{"compound": "AgAlO2", "space_group": "Pna21", "system": "+3% uniaxial strain along [001]", "method": "DFT-r2SCAN", "static dielectric constant κ": 9.2}
{"compound": "BaSrAl2Ga2O8", "space_group": "P-3", "system": "+1% biaxial strain in the (0001) plane, other dimensions held", "method": "DFT-r2SCAN", "static dielectric constant κ": 15.8}
{"compound": "CsHF2", "space_group": "R-3m", "method": "DFT-PBEsol", "static dielectric constant κ": 5.7}
{"compound": "SrLa2SnO6", "space_group": "R-3", "system": "-4.5% uniaxial strain along [11-20]", "method": "DFT-r2SCAN", "static dielectric constant κ": 24.0}